Q: What does MACE-MPA-0 (machine-learned potential) give for orthorhombic Ni2GeSi (space group No. 31) (remark: without LO-TO splitting)?
A: The highest Γ-point phonon frequency is 355 cm^-1.